With DFT (PBEsol), we obtain for diffusion of Mg along the Σ9 (221)[11̄0] symmetric tilt grain boundary of fcc Cu (remark: the same calculation in r2SCAN missed its lab check; may depend on the cell's width) a Mg interstitial/interstitialcy migration energy, [11̄0] direction of 0.59 eV and a Mg interstitial/interstitialcy migration energy, [114̄] direction of 0.86 eV.